Computed values

Compound & Space group & System & Theory & net magnetization [μ_B/atom] \\
\hline
VTl2F4 & I4/mmm, no. 139 & - & PBEsol+SOC & 0.4 \\
TaPd2Ni & P4/mmm, no. 123 & biaxial ε∥ = -3.6%, (001) plane & r²SCAN+rVV10 & 0.2 \\